compound  symmetry  functional  volume [Å³/atom]
Zn3Ga  P-1  PET-OMat-S (machine-learned potential)  16.3
Be3 Cd3 Se2 Te4  P3m1  DFT-PBEsol  26.0